DFT results

| Crystal | Space group | Theory | Result |
|---|---|---|---|
| CaMg2BiP | P3m1 | r²SCAN+rVV10 | Mg–P nearest-neighbor distance 2.60 Å; Mg–Bi nearest-neighbor distance 2.81 Å; Ca–P nearest-neighbor distance 3.10 Å |
| PaHTeSe | R3m | r²SCAN+rVV10 | Pa–H nearest-neighbor distance 2.28 Å; Pa–Se nearest-neighbor distance 2.85 Å; H–Te nearest-neighbor distance 3.01 Å |
| LiNiP4O12 | Cc | r²SCAN+U | P–O nearest-neighbor distance 1.46 Å; Ni–O nearest-neighbor distance 1.87 Å; Li–O nearest-neighbor distance 1.88 Å |
| Li4Cu3Cr3Sb2O16 | Cm | r²SCAN+U | Li–O nearest-neighbor distance 1.77 Å; Cr–O nearest-neighbor distance 1.89 Å; Cu–O nearest-neighbor distance 1.93 Å; Sb–O nearest-neighbor distance 1.95 Å |